Simulation summary

PBEsol on HSE06 geometries gives interstitial tungsten (W_i) in monoclinic HfO2 (-1 charge state, S = 1/2, symmetry close to C1) a net spin on all the Hf atoms of 0.10 electrons, a net spin on all the O atoms of 0.29 electrons and a net spin on all the W atoms of 0.61 electrons.
DFT-HSE06 gives an oxygen divacancy (V_O–V_O) in HfZrO4 in Pc (polar orthorhombic phase, Hf and Zr in alternate (001) planes, charge -1, spin 1/2, on the O site with 2 Hf and 2 Zr at a mean 2.19 Å and the O site with 2 Hf and 2 Zr at a mean 2.19 Å, about C1 symmetry) (remark: this charge is never the stable one) a net spin on all the Hf atoms of 0.23 electrons, a net spin on all the O atoms of 0.26 electrons and a net spin on all the Zr atoms of 0.51 electrons.
r2SCAN on HSE06 geometries predicts that a vacancy of Hf in HfSiO4 in I41/amd (charge -3, spin 1/2, about Cs symmetry) (remark: this charge is never the stable one) has a net spin on all the Hf atoms of -0.01 electrons, a net spin on all the O atoms of 1.02 electrons and a net spin on all the Si atoms of -0.01 electrons.